Computed values

Q: What does N12 give for the (100) face of InAg$_{3}$Ca (I4mm) (10.3 Å thick film)?
A: The density of states within about 0.2 eV of the Fermi level is 0.523 states/eV per atom.

Task: estimate the HSE06 result for the (100) surface of MgY4In3 (I4/mmm) (7.9 Å film).
Answer: density of states within about 0.2 eV of the Fermi level 0.725 states/eV per atom

Q: What does r2SCAN+SOC give for the (010) face of Zn$_{2}$AuLaSi (Imm2) (12.7 Å thick film)?
A: The density of states within about 0.2 eV of the Fermi level is 0.405 states/eV per atom.

Q: What does HSE06 give for a film, in (010) orientation, of Al$_{7}$Ga$_{2}$W$_{2}$ (roughly 12 angstroms thick, using the ordered phase's crystallographic axes, outermost gallium atoms replaced by cadmium)?
A: The density of states within about 0.2 eV of the Fermi level is 0.356 states/eV per atom.

Q: What does HSE06+D3(BJ) give for a 2D sheet of NbZrTe$_{4}$ (C2/m) (1-layer slab)?
A: The density of states within about 0.2 eV of the Fermi level is 0.422 states/eV per atom.

Task: estimate the HSEsol result for the (110) face of Al$_{5}$Co$_{3}$Ru$_{2}$ (P4/mmm) (8.2 Å thick film).
Answer: density of states within about 0.2 eV of the Fermi level 0.353 states/eV per atom

Task: estimate the optPBE-vdW result for the (11$\bar{2}$0) face of AlPtLa$_{2}$ (R3m) (11.3 Å thick film).
Answer: density of states within about 0.2 eV of the Fermi level 1.045 states/eV per atom

Q: What does PBEsol give for the (010) face of Cu$_{3}$AgRu$_{2}$ (Amm2) (7.5 Å thick film)?
A: The density of states within about 0.2 eV of the Fermi level is 0.912 states/eV per atom.